Calculated properties

We ran AM05 on TiTaN2 (space group P4/mmm) (+2% biaxial strain in the (001) plane) and found that its density of states within about 0.2 eV of the Fermi level is 0.452 states/eV per atom and its mean in-plane stress, positive in tension is 14.29 GPa.

When LaIn3 (space group Pm-3m) is calculated with GGA-PBE, the density of states within about 0.2 eV of the Fermi level is 0.517 states/eV per atom, the shear modulus (Hill average) is 25.33 GPa, the Young's modulus (Hill average) is 64.35 GPa, the elastic constant C11 is 77.39 GPa, the elastic constant C12 is 31.35 GPa and the elastic constant C44 is 27.00 GPa.

We ran GGA-PBE on TaNiGe2 (space group I4/mmm) and found that its density of states within about 0.2 eV of the Fermi level is 0.844 states/eV per atom and its mean Fermi velocity is 2.711 10⁵ m/s.

When NbWSe2S2 (space group P3m1) is calculated with GFN1-xTB (tight binding), the density of states within about 0.2 eV of the Fermi level is 0.770 states/eV per atom.

When InAlSb2 (space group Cm) (under biaxial strain of -1% in the (100) plane) is calculated with r²SCAN, the density of states within about 0.2 eV of the Fermi level is 0.398 states/eV per atom.

When CuZnS2 (space group P3m1) (under biaxial strain of +2% in the (0001) plane) is calculated with GGA-PBE, the density of states within about 0.2 eV of the Fermi level is 0.540 states/eV per atom, the mean Fermi velocity is 3.478 10⁵ m/s, the energy relative to the unstrained cell is 6.337 meV/atom and the mean in-plane stress, positive in tension is 2.640 GPa.

When A15 Mo3Ga (space group Pm-3n) (at 3 GPa) is calculated with GGA-PBEsol, the density of states within about 0.2 eV of the Fermi level is 0.439 states/eV per atom.

We ran r²SCAN on In2BNAs2 (space group P3m1) and found that its density of states within about 0.2 eV of the Fermi level is 0.114 states/eV per atom.

We ran GGA-PBE on Si3Ge2Sn (space group P3m1) (under uniaxial strain of +0.5% in the [0001] direction) and found that its density of states within about 0.2 eV of the Fermi level is 0.072 states/eV per atom, its energy relative to the unstrained cell is 0.254 meV/atom and its uniaxial stress, positive in tension is 0.659 GPa.

We ran GGA-PBE on Ta2VN3 (space group P-6) (-2.25% biaxial strain in the (0001) plane) (remark: doubtful) and found that its density of states within about 0.2 eV of the Fermi level is 0.186 states/eV per atom.

When TiMg (space group R-3m) is calculated with r²SCAN, the density of states within about 0.2 eV of the Fermi level is 0.740 states/eV per atom.

When Cu3Ti-type Cu3Sn is calculated with GGA-PBEsol, the density of states within about 0.2 eV of the Fermi level is 0.266 states/eV per atom.

When PtNi3Si4 (space group R3) is calculated with MS2, the density of states within about 0.2 eV of the Fermi level is 0.358 states/eV per atom.

We ran PW91 on TiGeSi (space group Fdd2) (+2.4% shear deformation between [100] and [001]) and found that its density of states within about 0.2 eV of the Fermi level is 0.348 states/eV per atom.

When RuIr (space group P-6m2) is calculated with r²SCAN, the density of states within about 0.2 eV of the Fermi level is 0.908 states/eV per atom and the mean Fermi velocity is 5.359 10⁵ m/s.

When PbSnBi2 (space group P3m1) is calculated with MS2, the density of states within about 0.2 eV of the Fermi level is 0.297 states/eV per atom.

When Hf2Zr2C3N (space group R-3m) (ε_biax = -3.6% in the (0001) plane, all other strains zero) is calculated with GGA-PBE, the density of states within about 0.2 eV of the Fermi level is 0.159 states/eV per atom, the energy relative to the unstrained cell is 65.06 meV/atom and the mean in-plane stress, positive in tension is -24.63 GPa.

We ran GGA-PBEsol on Hf3Co3Ge2Si (space group P-6) and found that its density of states within about 0.2 eV of the Fermi level is 0.663 states/eV per atom, its spin polarisation near the Fermi level is 0.59 % and its largest spin moment on one atom is 0.094 μB.

We ran AM05 on RbSr3AsSe2 (space group P4/mmm) and found that its density of states within about 0.2 eV of the Fermi level is 0.241 states/eV per atom.

When Ni4SiGe3 (space group Cm) is calculated with r²SCAN, the density of states within about 0.2 eV of the Fermi level is 0.339 states/eV per atom.

We ran GGA-PBE on RbN2 (space group I4/mmm) (cell parameters taken from CsN2) and found that its density of states within about 0.2 eV of the Fermi level is 0.990 states/eV per atom and its mean Fermi velocity is 2.322 10⁵ m/s.

We ran LDA on a free-standing 2D crystal of HfSTe (ε_biax = +0.5% in plane) (remark: doubtful) and found that its density of states within about 0.2 eV of the Fermi level is 0.257 states/eV per atom.

When SmRuSi (space group P4/nmm) (under biaxial strain of +2.4% in the (001) plane) is calculated with LDA (VWN), the density of states within about 0.2 eV of the Fermi level is 4.486 states/eV per atom, the spin polarisation near the Fermi level is 92.86 % and the largest spin moment on one atom is 5.640 μB.

We ran TPSS on TaSiC2 (space group P63mc) (+1.5% uniaxial strain along [1-100]) and found that its density of states within about 0.2 eV of the Fermi level is 0.350 states/eV per atom.

When HgSiBi2 (space group P3m1) (pressure: 4.5 GPa) is calculated with GGA-PBE, the density of states within about 0.2 eV of the Fermi level is 0.495 states/eV per atom and the mean Fermi velocity is 5.023 10⁵ m/s.

We ran PBE+D3(BJ) on ZnSiN2 (space group P-6m2) and found that its density of states within about 0.2 eV of the Fermi level is 0.385 states/eV per atom and its mean Fermi velocity is 3.498 10⁵ m/s.

When TaWSe4 (space group P-6m2) (ε_biax = +4.5% in the (0001) plane, all other strains zero) is calculated with rev-vdW-DF2, the density of states within about 0.2 eV of the Fermi level is 0.458 states/eV per atom, the energy relative to the unstrained cell is 52.88 meV/atom and the mean in-plane stress, positive in tension is 8.199 GPa.

We ran GGA-PBEsol on TiReFeCo (space group P4mm) and found that its density of states within about 0.2 eV of the Fermi level is 1.256 states/eV per atom, its mean Fermi velocity is 1.889 10⁵ m/s, its spin polarisation near the Fermi level is -26.36 % and its largest spin moment on one atom is 1.620 μB.

When TaRuO4 (space group Cmmm) is calculated with GGA-PBE, the density of states within about 0.2 eV of the Fermi level is 0.550 states/eV per atom, the spin polarisation near the Fermi level is -49.50 % and the largest spin moment on one atom is 0.771 μB.

We ran WC on Ti3MoSi3Ge (space group Pmm2) (under biaxial strain of +0.8% in the (100) plane) and found that its density of states within about 0.2 eV of the Fermi level is 0.602 states/eV per atom.

We ran r²SCAN on TaAg (space group P4/nmm) (+3% shear deformation between [110] and [001]) and found that its density of states within about 0.2 eV of the Fermi level is 0.780 states/eV per atom, its mean Fermi velocity is 4.312 10⁵ m/s, its energy relative to the unstrained cell is 3.885 meV/atom and its shear stress is 2.373 GPa.

We ran optB88-vdW on Fe5Ni (space group Cmmm) and found that its density of states within about 0.2 eV of the Fermi level is 0.954 states/eV per atom, its spin polarisation near the Fermi level is -51.40 % and its largest spin moment on one atom is 2.578 μB.